- ZrTiNb2N2 [Pm]: r2SCAN density of states within about 0.2 eV of the Fermi level 0.370 states/eV per atom, Drude plasma energy (mean over directions) 2.668 eV, resistivity times mean free path, ρλ (mean over directions) 24.97 10⁻¹⁶ Ω m²